Task: estimate the DFT (LDA) result for Y/H co-substituted tetragonal HfO2 of space group P42/nmc, with Y on 3.12% of cation sites and H on 1.56% of anion sites (fully relaxed, single Hf31YO63H SQS) (remark: not checked against measurements).
Answer: smallest pseudocubic lattice constant 5.010 Å, intermediate axis length of the pseudocubic unit cell 5.010 Å and maximum pseudocubic lattice parameter 5.103 Å

Q: What does r2SCAN+rVV10 give for monoclinic Hf0.5Zr0.5O2, space group P21/c, doped with barium (6.25% of cation sites) and containing 3.12% compensating oxygen vacancies (in-plane cell vectors of the polar phase's (001) plane scaled by 0% biaxial strain, own orientation of lowest energy, one special quasi-random Hf15Zr15Ba2O62 cell) (remark: not checked against measurements)?
A: The smallest pseudocubic lattice constant is 5.035 Å, the intermediate axis length of the pseudocubic unit cell is 5.281 Å and the maximum pseudocubic lattice parameter is 5.297 Å.

Task: estimate the DFT-PBEsol result for Mg-doped orthorhombic Pbcn Hf0.75Zr0.25O2 with 3.12% of cation sites doped and charge-compensating O vacancies on 1.56% of O sites (fully relaxed, single Hf23Zr8MgO63 SQS) (remark: not checked against measurements).
Answer: smallest pseudocubic lattice constant 4.934 Å, intermediate axis length of the pseudocubic unit cell 5.197 Å and maximum pseudocubic lattice parameter 5.680 Å

Q: What does DFT-r2SCAN give for antipolar orthorhombic (Pbca) Hf0.5Zr0.5O2 with Gd on 12.5% of the cation sites and compensating vacancies on 3.12% of the O sites (clamped to the polar phase's (001) plane at 0% biaxial strain, in its own lowest orientation, one quasi-random Hf14Zr14Gd4O62 cell) (remark: not checked against measurements)?
A: The smallest pseudocubic lattice constant is 5.098 Å, the intermediate axis length of the pseudocubic unit cell is 5.143 Å and the maximum pseudocubic lattice parameter is 5.285 Å.

Q: What does DFT-r2SCAN give for tetragonal (P42/nmc) HfO2 with S on 1.56% of the anion sites (stress-free, Hf32O63S cell) (remark: not checked against measurements; the tetragonal cell is distorted, and is tetragonal only on average)?
A: The smallest pseudocubic lattice constant is 5.127 Å, the intermediate axis length of the pseudocubic unit cell is 5.132 Å and the maximum pseudocubic lattice parameter is 5.323 Å.

Task: estimate the DFT-HSE06 result for t-phase HfO2 (space group P42/nmc) with 3.12 cation% Mg and 6.25 cation% Nb (fully relaxed, single Hf29Nb2MgO64 SQS) (remark: not checked against measurements; the tetragonal cell is distorted, and is tetragonal only on average).
Answer: smallest pseudocubic lattice constant 5.066 Å, intermediate axis length of the pseudocubic unit cell 5.092 Å and maximum pseudocubic lattice parameter 5.234 Å

Q: What does DFT-r2SCAN give for monoclinic HfO2, space group P21/c, doped with terbium (18.8% of cation sites) and containing 4.69% compensating oxygen vacancies (fully relaxed, single Hf26Tb6O61 SQS) (remark: not checked against measurements)?
A: The smallest pseudocubic lattice constant is 5.197 Å, the intermediate axis length of the pseudocubic unit cell is 5.216 Å and the maximum pseudocubic lattice parameter is 5.341 Å.

Task: estimate the DFT-PBEsol result for Pca2₁ HfO2 with 6.25% Gd on cation sites, compensated by vacancies on 1.56% of O sites (in-plane cell vectors of the polar phase's (001) plane scaled by +1% biaxial strain, own orientation of lowest energy, one special quasi-random Hf30Gd2O63 cell) (remark: not checked against measurements).
Answer: smallest pseudocubic lattice constant 5.013 Å, intermediate axis length of the pseudocubic unit cell 5.086 Å and maximum pseudocubic lattice parameter 5.299 Å

Q: What does DFT-PBEsol give for monoclinic ZrO2, space group P21/c, doped with thulium (6.25% of cation sites) and containing 1.56% compensating oxygen vacancies (fully relaxed, single Zr30Tm2O63 SQS) (remark: not checked against measurements)?
A: The smallest pseudocubic lattice constant is 5.146 Å, the intermediate axis length of the pseudocubic unit cell is 5.221 Å and the maximum pseudocubic lattice parameter is 5.307 Å.

Task: estimate the r2SCAN+rVV10 result for antipolar orthorhombic (Pbca) ZrO2 with La on 12.5% of the cation sites and compensating vacancies on 3.12% of the O sites (clamped to the polar phase's (111) plane at 0% biaxial strain, in its own lowest orientation, one quasi-random Zr28La4O62 cell) (remark: not checked against measurements).
Answer: smallest pseudocubic lattice constant 5.140 Å, intermediate axis length of the pseudocubic unit cell 5.181 Å and maximum pseudocubic lattice parameter 5.263 Å

Q: What does DFT-PBEsol give for antipolar orthorhombic (Pbca) HfO2 doped with 6.25 cat.% Ba, charge-compensated by oxygen vacancies on 3.12% of the O sites (in-plane cell vectors of the polar phase's (111) plane scaled by +2% biaxial strain, own orientation of lowest energy, one special quasi-random Hf30Ba2O62 cell) (remark: not checked against measurements)?
A: The smallest pseudocubic lattice constant is 5.036 Å, the intermediate axis length of the pseudocubic unit cell is 5.151 Å and the maximum pseudocubic lattice parameter is 5.310 Å.

Task: estimate the DFT (LDA) result for Sn-doped m-ZrO2 (P21/c), 6.25 cat% Sn (in-plane cell vectors of the polar phase's (001) plane scaled by -2% biaxial strain, own orientation of lowest energy, one special quasi-random Zr30Sn2O64 cell) (remark: not checked against measurements).
Answer: smallest pseudocubic lattice constant 4.914 Å, intermediate axis length of the pseudocubic unit cell 5.112 Å and maximum pseudocubic lattice parameter 5.323 Å

Task: estimate the DFT-r2SCAN result for monoclinic (P21/c) Hf0.5Zr0.5O2 with Se on 6.25% of the anion sites (stress-free, one quasi-random Hf16Zr16O60Se4 cell) (remark: not checked against measurements).
Answer: smallest pseudocubic lattice constant 5.233 Å, intermediate axis length of the pseudocubic unit cell 5.273 Å and maximum pseudocubic lattice parameter 5.295 Å

Task: estimate the DFT-PBEsol result for non-polar orthorhombic (Pbcn) ZrO2 with Sc on 6.25% of the cation sites and Cl on 3.12% of the anion sites (stress-free, one quasi-random Zr30Sc2O62Cl2 cell) (remark: not checked against measurements).
Answer: smallest pseudocubic lattice constant 5.023 Å, intermediate axis length of the pseudocubic unit cell 5.214 Å and maximum pseudocubic lattice parameter 5.661 Å

Task: estimate the DFT-PBEsol result for polar orthorhombic (Pca21) Hf0.5Zr0.5O2 with Al on 6.25% of the cation sites and Ta on 6.25% of the cation sites (clamped to the polar phase's (001) plane at 0% biaxial strain, in its own lowest orientation, one quasi-random Hf14Zr14Al2Ta2O64 cell) (remark: not checked against measurements).
Answer: smallest pseudocubic lattice constant 4.996 Å, intermediate axis length of the pseudocubic unit cell 5.032 Å and maximum pseudocubic lattice parameter 5.243 Å

Task: estimate the DFT-PBEsol result for monoclinic (P21/c) ZrO2 with Mg on 6.25% of the cation sites and W on 6.25% of the cation sites (stress-free, one quasi-random Zr28Mg2W2O64 cell) (remark: not checked against measurements).
Answer: smallest pseudocubic lattice constant 5.110 Å, intermediate axis length of the pseudocubic unit cell 5.186 Å and maximum pseudocubic lattice parameter 5.279 Å